Simulation summary

Within DFT-r2SCAN, HfTi₅Bi₂ intermetallic (space group P4/mmm, no. 123) is found to have a calculated band-gap energy of 0.00 eV. Within DFT-r2SCAN, the (201) facet of CoAl₆ intermetallic (space group Cmcm, no. 63) (spin-unpolarized) is found to have a work function Φ of 4.22 eV. Within DFT-r2SCAN, titanium chromium carbide (Ti₂Cr₂C₃) (space group C2/m, no. 12) is found to have a largest site-resolved magnetic moment of 1.11 Bohr magnetons, a saturation magnetisation μ_0M_s of 0.00 T, an absolute DOS spin polarization at EF of 0.00 % and an energy of the lowest non-ferromagnetic order relative to the ferromagnetic state of -30 meV per magnetic atom. α-LiAlO₂ (space group R3̄m, no. 166) was studied in DFT-PBEsol, where its net magnetic moment μ equals 0.00 μB/atom. Within DFT-r2SCAN, gold aluminum arsenide (Au₇Al₁₆As) (space group Fm3̄m, no. 225) is found to have a crystal density of 7.16 g cm⁻³, a decomposition energy (negative if stable) of 45 meV atom⁻¹, a cohesive energy per atom of 3.94 eV per atom and a N(EF) of 0.22 per eV per atom. TiZnGa₂ intermetallic (space group P4₂/mmc, no. 131) was studied in DFT-r2SCAN, where its crystal density equals 7.07 g cm⁻³, its decomposition energy (negative if stable) equals -8 meV atom⁻¹, its cohesive energy per atom equals 3.37 eV per atom and its N(EF) equals 0.27 per eV per atom. AlBN₂ (space group Pna2₁, no. 33) was studied in DFT-HSE06, where its calculated band-gap energy equals 6.31 eV. Within DFT-r2SCAN, the (314) facet of NbV₃Re₄ intermetallic (space group I4/mmm, no. 139) is found to have a work function Φ of 4.12 eV.